crystal & case & theory & remark & base-10 logarithm of the equilibrium fractional coverage of the intact adsorbate at 400 °C, without reactions \\
\hline
bare copper(100) & MoCl5 adsorbed on a full inhibitor layer of butanethiol (bound by BuSH → C4H9S* + ½ H2; 5.9 per nm²), cell footprint 1.01 nm², gas pressure set to 10 Pa & transition-state theory on rev-vdW-DF2//r2SCAN+rVV10 & not checked against measurements; each molecule is taken to wait as the bound ion; the adsorbed precursor is ionized, so this holds only at about one per cell; with estimated vibrations & -5.4 \\